| formula | symmetry | system | method | result | measured |
|---|---|---|---|---|---|
| intermetallic Ti₂Al₂WRu₃ | #99 | - | DFT (PBEsol) | E_form -0.48 eV atom⁻¹ | - |
| C₈H₁₂P₄ | #2 | at 1.5 GPa | PBEsol+D3(BJ) | theoretical lowest direct band-gap energy E_dir 1.951 eV | - |
| CKN | #9 | - | DFT (PBEsol) | a-axis length 7.324 Å; lattice parameter b 4.425 Å; lattice constant c 8.655 Å; mass per unit volume 1.631 g/cm3; average nearest-neighbor distance 1.722 Å; lattice angle β of the conventional cell 109.0 degrees | CKN (Fm-3m): density 1.5 g/cm³ (298 K) |
| Ta3Ni4 | I4/mmm | +2% uniaxial strain along [100] | PBEsol+DMFT | theoretical VBM–CBM gap 0.00 eV | - |